Simulation summary

## Ni2CuSe6 (space group C2/m), +1% uniaxial strain along [010]
HSE12 results
mean density of states in a window of roughly ±0.2 eV centred on E_F: 0.398 states/eV per atom

## bismuth iridate pyrochlore
LAK results
volume: 13.1 Å³ per atom